First-principles data

Task: estimate the optPBE-vdW result for the (110) tetragonal CoNi2Zn surface (P4/mmm) (d_slab = 5.3 Å).
Answer: DOS within ~0.2 eV of EF 1.073 states/eV per atom, spin polarization near the Fermi level -61.83 % and largest single-site spin moment (m_max) 1.934 μ_B

Task: estimate the HSE06 result for tetragonal VCr2Mn3 (P4/mmm).
Answer: DOS within ~0.2 eV of EF 0.875 states/eV per atom

Q: What does r2SCAN give for the (110) tetragonal Pt3AuZn4 surface (P4/mmm) (d_slab = 8.1 Å)?
A: The DOS within ~0.2 eV of EF is 0.352 states/eV per atom.

Q: What does HSE03 give for a film with its surfaces parallel to the (100) planes of ScAgGa (film thickness ca. 9 Å, Miller–Bravais indices {11-20} in the hexagonal parent, Au substitution at the outermost Ag positions)?
A: The DOS within ~0.2 eV of EF is 0.533 states/eV per atom.

Q: What does r2SCAN give for the (10-10) hexagonal Ir2B3 surface (P63/mmc) (d_slab = 8.0 Å)?
A: The DOS within ~0.2 eV of EF is 0.217 states/eV per atom.

Q: What does HSE06 give for a film with its surfaces parallel to the (11-20) planes of Ir2CoAl (~8 Å thick)?
A: The DOS within ~0.2 eV of EF is 0.381 states/eV per atom, the spin polarization near the Fermi level is 30.82 % and the largest single-site spin moment (m_max) is 2.182 μ_B.

Task: estimate the optB86b-vdW result for CuGeAsS (R3m).
Answer: DOS within ~0.2 eV of EF 0.076 states/eV per atom

Task: estimate the SG4 result for the (10-10) hexagonal CaBi surface (P63/mmc) (d_slab = 12.6 Å) (remark: doubtful).
Answer: DOS within ~0.2 eV of EF 0.371 states/eV per atom